[ωB97M-V//r²SCAN+rVV10] α-cristobalite SiO2(101) with 4.9 Q3 silanols (single Si-OH) per nm², reaction O-AlMe(OiPr)* + NH3 → O-Al(NH2)(OiPr)* + CH4 (co-reactant's ligand exchange; following O-H* + AlMe2(OiPr) → O-AlMe(OiPr)* + CH4; the grafted Al is bonded to one O and one OH of the surface), surface cell area 1.63 nm² (remark: r2SCAN+rVV10 missed its lab check on barriers): activation energy from the adsorbed state = 1.76 eV, ΔE‡ measured from the infinitely separated reactants = 0.96 eV, reverse reaction barrier relative to the adsorbed product state = 1.78 eV
[HSE06-D3(BJ)//r²SCAN+rVV10] Si(100)-(2×1) passivated with one H per dimer atom (two per dimer), etch step Cl(g) → Cl (on its neighbour Si), with none of the surface's bonds parted (the first reaction of Cl• near the Si-Si back bond of (*Si)2SiCl2; once the site has reacted with 1 HCl), surface unit cell of 1.18 nm² (remark: this method missed its lab check on barriers; a barrierless path may exist; a structure isn't fully relaxed; another bond may react more easily; its electronic state is in doubt; semilocal DFT tends to lower or remove radicals' barriers; the etchant has already bound at the start; the saddle may be that of another motion): ΔE‡ relative to the initial state = 0.24 eV